Calculated properties

When the gas-phase ligand exchange PtF6 + SiCl4 → PtClF5 + SiCl3F is calculated with r2SCAN-D4//ωB97X-D3(BJ) (remark: not checked against measurements; strong spin-orbit coupling is left out), the ΔH_rxn at 298 K is -125.0 kJ mol⁻¹.
We ran r2SCAN ΔSCF on an O atom (bonded to 2 Mo at 1.97 to 2.08 Å and 1 La at 2.21 Å; bonded to the added La; 1.3 Å outside the electrode's outer plane) at La on Mo's site (1.6 Å into the amorphous SiO2 from the electrode's outer plane) in a stack of amorphous SiO2 sandwiched between Mo(110) electrodes with 1.8 additional O atoms/nm² (remark: atoms' shifts narrowly missed their lab check; one small model of the interface; the stack has a lower, rebuilt form; includes a wider rearrangement of the stack; atoms move off their sites; the oxide's binding energies are probably too high) and found that its O 1s core-electron binding energy (CEBE) from the Fermi level, with one-line calibration to experiment is 530.06 eV.
When the Ga–O complex, with Ga substituting for Si and O sitting off-center in the Ni vacancy, in NiSi [Pnma] (MnP-type, 96-site supercell, pair separation 4.47 Å, lattice-site separation 3.75 Å, no common host neighbors, O coordinated by 3 Si) is calculated with r²SCAN (remark: not checked against measurements; may include binding to the vacancy beside O), the binding energy (positive for attraction) is 0.021 eV.
When WBr5 + (CH3)2NNH2 → W(CH3N(CH3)NH)Br4 + HBr (protonolysis, gas phase) is calculated with ωB97X-D3(BJ), the distance between the newly bonded W and N atoms in the first product is 1.88 angstrom, the Mayer bond order between the newly bonded W and N atoms in the first product is 1.75, the Hirshfeld charge q(W) in the first product is 0.44 e, the length of the newly formed H–Br bond in the second product is 1.42 angstrom and the Mayer bond order (MBO) of the newly formed H–Br bond in the second product is 0.99.
When *CH3CH2OH → *CH2CH2OH + *H on CH2CHCH2*-precovered Rh(111), 3.0 CH2CHCH2* nm⁻² (1.01 nm² of surface per periodic cell) is calculated with rev-vdW-DF2 (remark: this method missed its lab check on clean surfaces' barriers; it binds differently on the clean surface), the ΔΔE_TS (covered − clean, each vs. gas phase) is 0.40 eV.
We ran transition-state theory with Eckart tunneling on PBE0-D3(BJ)//ωB97X-D3(BJ) on the gas-phase reaction Hf(CH3O)(MeCp)2(CH3) + cyclo[OSiH2OSiH2OSiH2] → Hf(OSiH2OSiH2OSiH2OCH3)(MeCp)2(CH3) (second reactant: a molecular model of a siloxane ring of three Si; surface modeled: silica) (remark: not checked against measurements; overstated, as the saddle lies below the reactants) and found that its log₁₀[k∞(100 °C)/(cm³ molec⁻¹ s⁻¹)] is -18.8, its log₁₀[k∞(200 °C)/(cm³ molec⁻¹ s⁻¹)] is -18.5, its log₁₀[k∞(300 °C)/(cm³ molec⁻¹ s⁻¹)] is -18.3 and its log₁₀[k∞(400 °C)/(cm³ molec⁻¹ s⁻¹)] is -18.1.
We ran RPBE//rev-vdW-DF2 on SiH4 adsorbed on Si-terminated Mo3Si(110) precovered with 17.7 F per nm² (1.35 nm² cell) (remark: the same calculation in rev-vdW-DF2 missed its lab check on clean surfaces; the surface itself rearranges; it may split as it lands) and found that its adsorbate binding energy (negative = attractive) is 0.08 eV.
We ran LAK on r2SCAN geometries on a Zn atom (bonded to 5 O; 3.47 Å from the defect) at an O vacancy holding one H (charge +1; as H on metal; the missing O was bonded to 2 In and 2 Zn; nearest metals Zn at 1.8 Å, In at 2.2 Å, In at 2.2 Å, Zn at 2.9 Å and Zn at 3.5 Å) in amorphous multicomponent oxide with In, Ga and Zn cations in a mole ratio of 5:1:3 (remark: such values missed their lab check; a learned potential made the glass) and found that its C_Q(⁶⁷Zn) is -15.8 MHz.
We ran DD-PBE0 on HSE06 geometries on the B_Si–V_Si complex in beta-SiC (3C polytype, charge -1, spin 1, about Cs symmetry, nucleus: Si with 4 C at 1.84 to 1.90 Å, 3.73 Å from the atom with the most spin, mean of 2 alike) (remark: the ground state is unsure; may be spin-contaminated) and found that its net spin within the atom's Voronoi cell is 0.011 electrons.
We ran r2SCAN+rVV10//rev-vdW-DF2 on N2 on C6H6-precovered Mo(110) (1.7 C6H6/nm²) (1.75 nm² of surface per periodic cell) (remark: the same calculation in rev-vdW-DF2 missed its lab check on clean surfaces) and found that its adsorbate binding energy (negative = attractive) is -1.85 eV.
When a surface Pt atom (bonded to 9 Pt, and to C and Co of the adsorbate; 0.2 Å above the adsorbate-free surface's top heavy atom) beside the adsorbed product of the step Co(C5H5)(CO)* → Co(C5H5)* + CO* (earlier: CoCp(CO)2 dissociates at its bond to CO) on bare Pt(111) (coverage 0.94 per nm²) is calculated with RPBE ΔSCF on r2SCAN+rVV10 geometries (remark: its lab check passed, but had no case like this; the program warned about the relaxation's electronic state; the product may have lower forms), the EB(Pt 4f7/2) (EF = 0, calibrated to one experimental line) is 71.36 eV and the Pt 4f7/2 CLS relative to the substrate component is 0.30 eV.
We ran r2SCAN molecular dynamics on the recoil ejection of SiCl from the surface of initially bare Si(100), with buckled dimers (p(2×2)), then modified (added HCl: 1.7 per nm²) (kick along the outward normal to the group SiCl as a whole, which has 3 Si-Si bonds to the surface and whose Si lies 1.94 Å below the highest atom, 1.18 nm² cell at 0 K, one trajectory after a recoil of 9.443 eV) and found that its increase in potential energy at t = 124 fs is 7.02 eV and its increase in potential energy at t = 168 fs is 7.22 eV.
When a V_Se center in 2H-WSe2 [P63/mmc] (spin-polarized, total moment 0 μB at charge state 0 and 1 μB at charge state -1) is calculated with r²SCAN, the total mass-weighted distortion ΔQ (0/-1) is 2.24 amu^½ Å and the largest single-atom relaxation between charge states 0 and -1 is 0.09 angstrom.
We ran r²SCAN on the Al_C–V_C complex in diamond (C) (spin-polarized, total moment 1 μB at charge state -2 and 0 μB at charge state -3) (remark: an unsure charge correction) and found that its total mass-weighted distortion ΔQ (-2/-3) is 0.17 amu^½ Å and its largest single-atom relaxation between charge states -2 and -3 is 0.01 angstrom.
When the aqueous oxidation of the Si-Ge bond of SiH(GeH3)(OH)-GeH3 (a cluster model of SiGe) by peracetic acid with HF (3 further explicit waters, etchant at 1 mol/L, its parts already together, multistep oxidation) is calculated with ωB97M-V/SMD//B3LYP-D4 (remark: this method missed its lab check; ωB97M-V's barriers for Ge and SiGe are far above those from measured etch rates), the Gibbs free energy barrier at 25 °C (largest rise from the reactants or any preceding minimum) is 81.4 kJ mol⁻¹ and the log₁₀(k_TST/s⁻¹) per bond (25 °C, [preassociated etchant] = 1 M) is -1.5.
When N at the Σ17 (410)[001] symmetric-tilt GB of fcc Cu (interstitial occupancy, solute areal density of 1.26×10¹⁴ cm⁻²) is calculated with LAK + Landauer transport (remark: the same calculation in r2SCAN missed its lab check on pure metals' clean boundaries; may not be converged), the solute contribution to the specific grain boundary resistance is 0.185 fΩ m², the specific resistance is 0.318 fΩ m², the ⟨R⟩, average electron reflection probability is 26.5 % and the Landauer G/A is 0.8331 ×10¹⁵ S/m².
We ran B2GP-PLYP-D3(BJ)//ωB97X-D3(BJ) on the gas-phase ion-pair formation e⁻ + SnCl(NMe2) → SnCl⁻ + NMe2⁺ (rearranged) + e⁻ (remark: not checked against measurements) and found that its thermochemical threshold at 0 K is 7.30 eV.
We ran RPBE on r2SCAN geometries on an Os_i center in TaC [Fm-3m] (remark: not checked against measurements) and found that its dissolution energy of Os, referenced to bulk Os is 9.80 eV.
When a Mg atom (bonded to 6 C, and to O of the surface) of intact adsorbed MgCp2 on dehydrated amorphous SiO2 surface exposing strained silicon atoms and bearing 1.4 free OH groups per square nanometer (0.69 nm⁻² coverage) is calculated with HSE06 ΔSCF on r2SCAN+rVV10 geometries (remark: its lab check passed, but had no case like this; one small patch, and a learned potential made the glass; the surface is metastable, as it has a lower form; partly dissociated, with a bond stretched by over 18%; its calibration, in a metal, may not carry over; at best metastable, as a reacted form is lower), the Mg 2p3/2 BE (vs. E_vac of the adsorbate-free surface, one-point calibration to experiment) is 57.37 eV.
When randomly placed Y vacancies in YAl [Cmcm] (6.2 per 100 lattice sites, or 12% of the Y sites) is calculated with GGA-PBEsol (remark: even the perfect host changes shape in PBEsol, so it may not keep this structure; the lattice partly rebuilt itself on relaxing; a cell changed shape, which a film might not allow), the density of states at the Fermi level is 0.89 states/(eV atom).
We ran r²SCAN on the B_Si–Si_N complex in β-Si3N4 [P63/m] (nitrogen site having 3 silicon neighbours, mean distance 1.73 Å, excess of spin-up over spin-down worth 0 μB at charge +2 and 1 μB at charge +1) (remark: such values missed their lab check) and found that its E_rel (q = +2, from the q = +1 geometry) is 1.09 eV, its Huang–Rhys factor on the q = +2 potential energy surface, starting from the q = +1 structure is 25, its energy of the effective phonon mode at charge +2, 1D configuration coordinate for the +2/+1 transition is 38 meV, its E_rel (q = +1, from the q = +2 geometry) is 1.53 eV, its Huang–Rhys factor on the q = +1 potential energy surface, starting from the q = +2 structure is 33 and its energy of the effective phonon mode at charge +1, 1D configuration coordinate for the +2/+1 transition is 42 meV.
We ran ωB97M-V//ωB97X-D3(BJ) on gaseous LaCp2(SiH3) (name: bis(cyclopentadienyl)(silyl)lanthanum) and found that its Si 3p weight in the hole orbital created by vertical ionization is 58 %, its La 5d weight in the hole orbital created by vertical ionization is 16 %, its H 1s weight in the hole orbital created by vertical ionization is 10 %, its Si 3s weight in the hole orbital created by vertical ionization is 6 %, its La 6s weight in the hole orbital created by vertical ionization is 4 % and its RMS radius of the orbital vacated by vertical ionization is 1.8 angstrom.
When the transition state of the gas-phase protolysis SnClI + HI → SnI2 + HCl (singlet path) is calculated with ωB97X-D3(BJ), the d(H–Cl) of the forming bond is 1.73 angstrom and the MBO of the forming H–Cl bond is 0.29.
We ran r²SCAN on the La_Hf–Ta_Hf complex in HfZrO4 [Pc] (ordered alloy, lowest-energy configuration for each charge state) (remark: not checked against measurements) and found that its lowest principal value of the force dipole tensor at defect charge q = 0 (positive when it dilates the crystal) is 11.3 eV, its intermediate eigenvalue of the elastic dipole tensor in charge state 0 (positive for lattice expansion) is 14.6 eV and its P1 in the 0 charge state (elastic dipole principal values ordered P1 ≥ P2 ≥ P3, positive for dilatation of the crystal) is 18.9 eV.